Calculations on intermetallic Nb4Re [I4/m, no. 87] with TM (remark: doubtful: it includes the strain energy of another functional's geometry) yield a formation energy of -0.16 eV per atom.
In the lab, Li2SiO3 (Cmc21) shows a formation enthalpy of -2.8476 eV/atom (298 K). With MACE-MPA-0 (machine-learned potential), we obtain for Li2SiO3 [Cmc21, no. 36] a formation energy of -2.67 eV per atom.
With SOGGA, we obtain for intermetallic ZrAg2Ga [Fm-3m, no. 225] a formation energy of -0.17 eV per atom.
Calculations on V6C3N [R3, no. 146] with WC (remark: doubtful: it includes the strain energy of another functional's geometry) yield a formation energy of -0.73 eV per atom.
Calculations on C16Cl8N2 [P-1, no. 2] with r2SCAN+D3(BJ) yield a formation energy of 0.07 eV per atom.
Calculations on Ag2SiSe3 [Cc] with DFT (PBEsol) yield a formation energy of -0.22 eV per atom.
With SevenNet-0 (machine-learned potential), we obtain for Cs2OsCl2Br4 [I4/mmm, no. 139] a formation energy of -1.16 eV per atom.
Calculations on HgMg7S6Se2 [P3m1, no. 156] with PET-MAD-S 1.6 (machine-learned potential) yield a formation energy of -1.43 eV per atom.